Computed values

HSE predicts that Al2InAs3 (Cmc2_1) has a bulk modulus of 70 GPa.

GGA-PBEsol predicts that LaScV2O8 (I-4m2) has a formation enthalpy of -2.9 eV atom⁻¹.

r²SCAN gives the (110) surface of Cs2TlMnCl6 (Fm-3m) (14.9 Å film) a surface energy of 0.2 J m⁻².

DFT-LDA predicts that PtPdAuBi (F-43m) (remark: doubtful) has an average DOS within approximately ±0.4 eV of the Fermi level of 0.416 states/eV per atom.

mBEEF predicts that ZrICl (C2/m) (remark: doubtful: it includes the strain energy of another functional's geometry) has a formation enthalpy of -1.4 eV atom⁻¹.

optB88-vdW predicts that YScAu2Ga2 (P-3m1) (remark: doubtful: it includes the strain energy of another functional's geometry) has a formation enthalpy of -0.8 eV atom⁻¹.

OFR2 gives orthorhombic LaYO3 (Pnma) (remark: doubtful: it includes the strain energy of another functional's geometry) a formation enthalpy of -3.6 eV atom⁻¹.

PET-OMat-S (machine-learned potential) gives a neutral Si vacancy (V_Si) in Sr3Pd3Si (P-1) (28-atom cell, from the pure elements) an E_form of 1.7 eV.

MACE-MPA-0 (machine-learned potential) predicts that HfTaFe4 (F-43m) has a formation enthalpy of -0.3 eV atom⁻¹.

r²SCAN+D3(BJ)-ATM gives HfTi2Sb(001) surface (Cmcm) (7.8 Å film) a surface energy of 2.1 J m⁻².

DFT-LDA gives RbInPo(110) surface (Cmcm) (8.9 Å film) an EA of 3.6 eV.

AM05 gives LuCuIn(10-10) surface (P-62m) (12.6 Å film) (remark: doubtful: it includes the strain energy of another functional's geometry) a surface energy of 1.7 J m⁻².

r²SCAN predicts that AgAl6(11-20) surface (R-3m) (7.2 Å film) has an average DOS within approximately ±0.2 eV of the Fermi level of 0.361 states/eV per atom.

OFR2 predicts that Zr3TaSe7Te (Cm) has an average DOS within approximately ±0.4 eV of the Fermi level of 0.339 states/eV per atom.

GGA-PBEsol predicts that ZrS(100) surface (P4/nmm) (5.4 Å film) (remark: doubtful: the cell's symmetry or starting geometry may have kept it from a lower structure) has an electron work function of 3.7 eV.

r²SCAN gives Gd on the Cd site (Gd_Cd) in ilmenite CdSnO3 (1 in 8) (remark: doubtful) a M_tot per cell of 7 μB and a maximum atom-resolved spin moment of 6.841 μB.

r²SCAN gives a neutral Mg vacancy (V_Mg) (12-fold site) in Mg8LaZn4 (I4/mmm) (52-atom cell, from the pure elements) (remark: doubtful) an E_form of 1.4 eV.

r²SCAN predicts that a neutral Ca-on-Ta antisite (site 2 of 2) in Ca3TaO6 (R-3) (40-atom cell, from the pure elements) has an E_form of 10.7 eV.

vdW-DF2 gives KBa2BiO5 (Immm) (remark: doubtful) a direction-averaged hole mass mh (harmonic mean) of 1.855 m_e.

GGA-PBEsol gives Hf4ZrC5 (I4/m) a bulk modulus of 247 GPa.

GGA-PBEsol predicts that AuCu3-type YSn3(111) surface (8.0 Å film) has a surface energy of 0.5 J m⁻².

GGA-PBEsol predicts that Mn2FePdNi2 (P4mm) has a bulk modulus of 175 GPa.

GGA-PBEsol predicts that a neutral Mn vacancy (V_Mn) in Fr2MnCl4 (I4/mmm) (28-atom cell, from the pure elements) has an E_form of 1.8 eV.

HSE gives the (001) surface of RuSeTe (P213) (6.2 Å film) a calculated min. direct gap of 1.579 eV.